crystal  space group  theory  result
hcp Tc  P63/mmc  r²SCAN  ⟨q_Bader⟩(Tc) 0.00 e
Nb3S4  P-3m1  r2SCAN+rVV10  ⟨q_Bader⟩(Nb) 1.41 e; ⟨q_Bader⟩(S) -1.06 e
V5FeRu6  Cmmm  r²SCAN  ⟨q_Bader⟩(V) 1.13 e; ⟨q_Bader⟩(Fe) 0.47 e; ⟨q_Bader⟩(Ru) -1.02 e
GdFeSb3  Pbcm  r²SCAN  ⟨q_Bader⟩(Gd) 1.54 e; ⟨q_Bader⟩(Fe) 0.15 e; ⟨q_Bader⟩(Sb) -0.56 e
Ir2PtZn8  Cmmm  r²SCAN  ⟨q_Bader⟩(Ir) -1.05 e; ⟨q_Bader⟩(Pt) -1.25 e; ⟨q_Bader⟩(Zn) 0.42 e
Ba(IO3)F  P21/c  r2SCAN+rVV10  ⟨q_Bader⟩(Ba) 1.70 e; ⟨q_Bader⟩(I) 2.68 e; ⟨q_Bader⟩(O) -1.18 e; ⟨q_Bader⟩(F) -0.84 e
V2W3Mo4  P-3m1  r²SCAN  ⟨q_Bader⟩(V) 0.83 e; ⟨q_Bader⟩(W) -0.33 e; ⟨q_Bader⟩(Mo) -0.17 e
Na2ZnSi2S6  Cc  r²SCAN  ⟨q_Bader⟩(Na) 0.88 e; ⟨q_Bader⟩(Zn) 0.96 e; ⟨q_Bader⟩(Si) 2.69 e; ⟨q_Bader⟩(S) -1.35 e
Mg2IrBi  P4/mmm  r²SCAN  ⟨q_Bader⟩(Mg) 1.57 e; ⟨q_Bader⟩(Ir) -2.44 e; ⟨q_Bader⟩(Bi) -0.70 e
Ti5AgSb3  P63/mcm  r²SCAN  ⟨q_Bader⟩(Ti) 1.08 e; ⟨q_Bader⟩(Ag) -0.84 e; ⟨q_Bader⟩(Sb) -1.52 e
LaYPSe  R3m  r2SCAN+rVV10  ⟨q_Bader⟩(La) 1.59 e; ⟨q_Bader⟩(Y) 1.81 e; ⟨q_Bader⟩(P) -1.94 e; ⟨q_Bader⟩(Se) -1.46 e
MgMn5I12  C2/m  r2SCAN+U+rVV10  ⟨q_Bader⟩(Mg) 1.68 e; ⟨q_Bader⟩(Mn) 1.22 e; ⟨q_Bader⟩(I) -0.65 e
LaPdPt2Ga2  Cmmm  r²SCAN  ⟨q_Bader⟩(La) 1.67 e; ⟨q_Bader⟩(Pd) -0.57 e; ⟨q_Bader⟩(Pt) -1.03 e; ⟨q_Bader⟩(Ga) 0.48 e
C8H14ClNO  P21  r2SCAN+rVV10  ⟨q_Bader⟩(C) 0.01 e; ⟨q_Bader⟩(H) 0.22 e; ⟨q_Bader⟩(O) -1.24 e; ⟨q_Bader⟩(N) -1.22 e; ⟨q_Bader⟩(Cl) -0.75 e
UI2Br2  C2/c  r2SCAN+rVV10  ⟨q_Bader⟩(U) 2.09 e; ⟨q_Bader⟩(I) -0.45 e; ⟨q_Bader⟩(Br) -0.59 e
RbCd(CO3)F  P-6c2  r²SCAN  ⟨q_Bader⟩(Rb) 0.90 e; ⟨q_Bader⟩(Cd) 1.41 e; ⟨q_Bader⟩(C) 2.35 e; ⟨q_Bader⟩(O) -1.28 e; ⟨q_Bader⟩(F) -0.81 e